Computed values

Within DFT-r2SCAN, dissolved Zn in Ti2N [P42/mnm] (rich limits set by the pure elements or spontaneous vacancies, ignoring other compounds) (remark: not checked against measurements) is found to have an equilibrium activation energy of diffusion as an interstitial, from its most stable site (Ti-rich) of 1.07 eV and an equilibrium activation energy of diffusion as an interstitial, from its most stable site (N-rich) of 3.06 eV.
thermal ALD of RuAl on Al/Ru-terminated RuAl(110) from Ru(C6H6)(chd), then AlH3(N(CH3)3) (doses: 10 Pa for 2 s then 100 Pa for 10 s, with 5 s purges, chd: 1,3-cyclohexadiene) was studied in a mean-field microkinetic model on r2SCAN+rVV10//rev-vdW-DF2 (worse than guessing on published processes) (remark: this model missed its lab check; the model has no sink for the precursor's carbon, so any that stays limits growth; the slab's lower magnetic state isn't used; the cycles deposit an excess of the co-reactant's metal, with solid C favoured; the co-reactant alone keeps depositing its own metal), where its net Al growth per cycle (300 °C) equals 1.2e+07 atoms/nm², its net Ru growth per cycle (300 °C) equals 0.052 atoms/nm², its net Al growth per cycle (400 °C) equals 1.1e+07 atoms/nm² and its net Ru growth per cycle (400 °C) equals 0.00 atoms/nm².
CH3CH2OH* → CH3CH2O* + H* on Rh(111) already carrying 3.0 × 10¹⁴ CH2CHCH2/cm² (1.01 nm² of surface per periodic cell) was studied in RPBE//rev-vdW-DF2 (remark: the reactant is unbound in this method, so this means little), where its activation barrier from the adsorbed reactant equals 1.01 eV.
Si-site Pd in 4H-SiC (4H polytype, charge -2, spin 1, on the hexagonal site of Si, about C3v symmetry, nucleus: Si with 4 C at 1.81 to 1.91 Å, 3.1 Å from the atom with the most spin, mean of 3 alike) was studied in DD-PBE0 on HSE06 geometries (remark: the ground state is unsure), where its net spin on the atom (in its Voronoi cell) equals 0.005 electrons.
a near-interfacial O_i defect in the a-HfO2/single-layer WS2 heterostructure (0.1 Å into the monolayer WS2 from interface 1, bonded to 1 S at charge 0, bonded to 1 H + 1 Hf at charge -2) was studied in r2SCAN+rVV10 (remark: one site in one model; the defect moves or rebonds away from this site; the same calculation in HSE06 missed its lab check), where its transition level above valence band of monolayer WS2 (0/-2) equals 0.73 eV.
Within RPBE on r2SCAN geometries, Ge_Hf substitutional defect in amorphous Hf41Si11N48 (sample mean, one value per site) (remark: not checked against measurements; a learned potential made the glass; some hops end in hardly any well; sites were chosen for an easy hop of the host's atom) is found to have a barrier to hop into a neighbouring Hf vacancy of 0.60 eV.
A Ga atom (with a share of the trapped electrons; neighbours O at 1.87, 1.89 and 1.93 Å; nearest metal In at 2.69 Å; 1.6 Å from the defect) at an O vacancy (charge 0; the missing O was bonded to 1 In and 2 Ga; nearest metals Ga at 1.6 Å, In at 1.7 Å, Ga at 2.8 Å, Ga at 3.2 Å and Ga at 3.6 Å) in In-Ga-Zn oxide (amorphous, 2:3:1 metal atomic ratio) was studied in DFT-r2SCAN (remark: such values missed their lab check; a learned potential made the glass; includes a lasting rearrangement of the glass), where its quadrupole coupling C_Q of ⁷¹Ga equals -13.1 MHz and its field-gradient asymmetry η equals 0.41.
The C-C pair (C_O–C_O) in monoclinic ZrO2 [No. 14] (charge state 0, at two O sites coordinated by 4 Zr at 2.15–2.27 Å and 3 Zr at 2.05–2.16 Å, respectively) was studied in DFT-r2SCAN, where its Bader charge of Zr (mean over 2 atoms 3.1 Å from the defect's centre) equals 2.61 e, its Bader charge of O (one atom 3.2 Å from the defect's centre) equals -1.30 e, its Bader charge of O (mean over 2 atoms 3.3 Å from the defect's centre) equals -1.33 e, its Bader charge of O (one atom 3.4 Å from the defect's centre) equals -1.31 e, its Bader charge of O (one atom 3.5 Å from the defect's centre) equals -1.29 e and its Bader charge of O (one atom 4.1 Å from the defect's centre) equals -1.36 e.
[Sn(C3H2O4)(OH)2(H2O)2](aq) + C3H4O4 ⇌ [Sn(C3H2O4)2(H2O)2](aq) + 2 H2O (ligand, in any protonation state: malonate) was studied in r2SCAN-D4/SMD//B3LYP-D4 with 12 explicit outer waters (remark: not checked against measurements, and ωB97M-V/SMD's mean absolute error on binding constants is 2.5 log units), where its log10 of the equilibrium constant at 25 °C equals 1.2.
Within DFT-r2SCAN, an In atom (bonded to 6 O; 2.40 Å from the defect) at interstitial H (charge -1; as a hydroxyl; nearest metals In at 2.4 Å, In at 2.7 Å, In at 2.8 Å, Ga at 2.9 Å and In at 3.4 Å) in amorphous In-Ga-Zn oxide (In:Ga:Zn = 10:1:1) (remark: not checked against measurements; a learned potential made the glass; the structure isn't a minimum in HSE06; it may ionize in a larger cell; metals trap two of the electrons, and in HSE06 such forms are almost never as stable as charge +1; includes a lasting rearrangement of the glass; without the cell's charged background, about 0.2 eV higher per unit of positive charge; with the core hole its sign may differ) is found to have an initial-state In 1s binding-energy shift (relative to its element's mean in the defect-free film) of 0.34 eV and an initial-state In 1s binding-energy shift (relative to the same atom without the defect) of 0.33 eV.
Within r2SCAN on r2SCAN+rVV10 geometries, an O atom (bonded to H and C; donating an H bond to O) of intact adsorbed acetylacetone (enol) on adsorbate-free Pd(111) (adsorbate coverage of 0.95 per nm²) is found to have a Bader charge of O (ground state) of -1.21 e, a Bader charge of O (with the core hole, counting its charge) of -0.78 e and an adsorbate's gain of Bader electrons with the core hole (which overstates the charge transfer) of 0.67.
Within r2SCAN+rVV10, SiH3(NMe2) adsorbed on bare RuO2(110) (molecular adsorbate, areal density 0.85 nm⁻²) (remark: this method missed its lab check; the slab's magnetism is unchecked; the slab's magnetism is probably much exaggerated; at best metastable, as a reacted form is lower in r2SCAN+rVV10) is found to have an adsorption energy (negative if bound) of -1.87 eV.
Vacancy-mediated migration of Li in NbC [No. 225] (substitutional on the Nb site, paired with V_Nb) was studied in DFT-r2SCAN (remark: this method missed its lab check; may not be converged with the cell's size), where its activation energy of diffusion at a fixed vacancy concentration equals 4.49 eV.
Within rev-vdW-DF2//r2SCAN+rVV10, CF2 on α-cristobalite SiO2(101) with 4.9 Cl/nm² (molecular adsorbate, areal density 0.61 nm⁻²) (remark: not checked against measurements; at best metastable, as a reacted form is lower in r2SCAN+rVV10) is found to have an adsorption energy (negative if bound) of -0.17 eV.
The recoil ejection of Hf from the surface of fluorinated m-HfO2 (001) with bridging F at 7.6 per nm² (kick 50° from the outward normal at a random open azimuth to the Hf atom, which has 4 Hf-O and 2 Hf-F bonds to the surface and lies 1.13 Å below the highest atom, 1.06 nm² cell at 0 K, one trajectory after a recoil of 36.23 eV) was studied in r2SCAN molecular dynamics (remark: may be off, as the trajectory didn't conserve energy well), where its gain in potential energy (at 117.59 fs) equals 15.92 eV, its gain in potential energy (at 152.63 fs) equals 17.75 eV and its gain in potential energy (at 193.41 fs) equals 17.77 eV.
Within DFT-r2SCAN, Ca-substituted InSb (F-43m, 3.12% Ca occupancy on the In site, 4.5×10²⁰ cm⁻³) (neutral dopants in a periodic supercell, lattice constants fixed at the undoped r2SCAN+rVV10 values, without SOC) (remark: the same calculation in HSE06 missed its lab check) is found to have a calculated change in the band gap on doping (between the host-like band edges) of 0.082 eV.
Within LAK on r2SCAN geometries, a Ga atom (bonded to 4 O; 3.29 Å from the defect) at interstitial H (charge -1; as a hydroxyl; nearest metals Zn at 2.5 Å, Zn at 2.6 Å, Zn at 3.0 Å, Ga at 3.0 Å and Zn at 3.2 Å) in amorphous ternary oxide containing gallium and zinc in a mole ratio of 1 to 1 (remark: such values missed their lab check; a learned potential made the glass; metals trap two of the electrons) is found to have a quadrupole coupling C_Q of ⁷¹Ga of 7.2 MHz.
A Cl interstitial in Fe [No. 229] (ferromagnetic phase, Cl2 pressure of 1 bar, in the absence of compound formation) was studied in PBEsol on rescaled RPBE geometries (remark: not checked against measurements; the small cell strains the interstitial, raising its energy), where its log10 of the solubility in Cl atoms per host atom (100 °C) equals -67.4, its log10 of the solubility in Cl atoms per host atom (400 °C) equals -39.2 and its log10 of the solubility in Cl atoms per host atom (800 °C) equals -26.0.
A Zn atom (bonded to 5 O; 2.94 Å from the defect) at an O vacancy holding one H (charge +1; as H on metal; the missing O was bonded to 3 In; nearest metals In at 2.0 Å, In at 2.3 Å, In at 2.3 Å, Zn at 3.0 Å and In at 3.4 Å) in amorphous ternary oxide containing indium and zinc in a mole ratio of 5 to 1 was studied in DFT-r2SCAN (remark: such values missed their lab check; a learned potential made the glass), where its quadrupole coupling C_Q of ⁶⁷Zn equals 13.3 MHz and its field-gradient asymmetry η equals 0.78.
loss of one I atom from adsorbed SiHI to the surface, forming SiH* and I*, on Si-terminated Mo5Si3(110) was studied in harmonic transition-state theory on optB88-vdW//rev-vdW-DF2 (remark: the same calculation in rev-vdW-DF2 missed its lab check on barriers), where its log10 of the forward rate constant in s⁻¹ (200 °C) equals 9.3, its log10 of the forward rate constant in s⁻¹ (300 °C) equals 9.9, its log10 of the forward rate constant in s⁻¹ (400 °C) equals 10.2 and its log10 of the backward rate constant in s⁻¹ (300 °C, per site at unit coverages) equals 4.7.
Y on Al's site next to a vacancy of N in wurtzite AlN [P63mc] (in its lowest form at each charge) was studied in DFT-r2SCAN (remark: the spin is unsure; not checked against measurements), where its lowest principal value of the elastic dipole (positive if it expands the crystal) (charge -1, Fermi level at the valence band top) equals 6.7 eV, its middle principal value of the elastic dipole (positive if it expands the crystal) (charge -1, Fermi level at the valence band top) equals 18.0 eV and its highest principal value of the elastic dipole (positive if it expands the crystal) (charge -1, Fermi level at the valence band top) equals 21.9 eV.
the reaction Al(CH3)2(Cp)* → Al(CH3)2* + (Cp)* on Al-terminated Ni2Al3(10-11) was studied in r2SCAN+rVV10//rev-vdW-DF2 (remark: the same calculation in rev-vdW-DF2 missed its lab check; an adsorbate's ring lies on the surface, and has nearly left its metal), where its activation barrier from the adsorbed reactant equals 0.11 eV.
Within DFT-r2SCAN, the O interstitial at SiO2/polar Al0.25Ga0.75N interfaces (0.5 Å into the amorphous SiO2 from interface 2, the N face, (000-1), of Al0.25Ga0.75N against SiO2, bonded to 1 Ga + 1 Si at charge +2, bonded to 1 Ga + 1 Si at charge -2) (remark: one site in one model; the defect moves or rebonds away from this site; the same calculation in HSE06 missed its lab check) is found to have a transition level above valence band of Al0.25Ga0.75N (+1/0) of 0.43 eV.
Within HSE06 on r2SCAN geometries, an O atom (bonded to 1 Ga and 2 Zn; to 1 Ga and 3 Zn without the defect; 3.46 Å from the defect) at interstitial H (charge -1; as H on metal; nearest metals Ga at 1.5 Å, Zn at 2.2 Å, Ga at 2.7 Å, Ga at 3.2 Å and Zn at 3.7 Å) in amorphous ternary oxide containing gallium and zinc in a mole ratio of 2 to 1 (remark: such values missed their lab check; a learned potential made the glass; usually not the lowest form at this charge) is found to have a quadrupole coupling C_Q of ¹⁷O of 4.41 MHz.